DFT results

[DFT (r2SCAN)] monoclinic Cr₂VBO₆ (P2₁/c, No. 14), (111) surface plane (remark: may be polar): surface energy σ = 1.70 J/m²
[DFT (r2SCAN)] NbPtAl (Cmcm), (010) surface: surface energy σ = 2.32 J/m²
[DFT (r2SCAN)] rhombohedral Zr₄W₃Re₅ (R-3m, No. 166), (10-10) surface plane: surface energy σ = 3.13 J/m²
[DFT (r2SCAN)] hexagonal Zr₄GaSb (P-6m2, No. 187), (10-10) surface plane: surface energy σ = 1.62 J/m²
[r2SCAN+rVV10] rhombohedral Li₄MgSi₂ (R-3m, No. 166), (0001) surface plane: surface energy σ = 0.17 J/m²
[r2SCAN+rVV10] PdIn2I8 (C2/m), (221) surface: surface energy σ = 0.16 J/m²
[DFT (r2SCAN)] triclinic Gd₁₆Si₈O₃₉ (P1, No. 1), (100) surface plane: surface energy σ = 0.88 J/m²
[DFT (r2SCAN)] hexagonal Ca₃SbN (P6₃/mmc, No. 194), (10-11) surface plane: surface energy σ = 1.02 J/m²
[DFT (r2SCAN)] triclinic MgMo₉Zn₇Al₁₈Ge (P1, No. 1), (302) surface plane: surface energy σ = 1.73 J/m²
[DFT (r2SCAN)] tetragonal Ca₃Ag₈PtV₁₆O₄₈ (P4, No. 75), (100) surface plane: surface energy σ = 0.71 J/m²
[DFT (r2SCAN)] orthorhombic Y₃TaO₇ (Cmcm, No. 63), (011) surface plane: surface energy σ = 1.05 J/m²
[DFT (r2SCAN)] monoclinic BiP₉ (P2₁, No. 4), (051) surface plane: surface energy σ = 0.06 J/m²
[DFT (r2SCAN)] Pt8Pb (R-3m), (0001) surface: surface energy σ = 0.78 J/m²
[r2SCAN+rVV10] rhombohedral Ir₈As₈Te₃Se₅ (R3, No. 146), (10-11) surface plane (remark: may be polar): surface energy σ = 1.81 J/m²
[DFT (r2SCAN)] orthorhombic Ge₂SiO₆ (Ibam, No. 72), (100) surface plane: surface energy σ = 1.18 J/m²
[DFT (r2SCAN)] hexagonal Mg₂Cu₃Ge (P6₃/mmc, No. 194), (20-23) surface plane: surface energy σ = 1.29 J/m²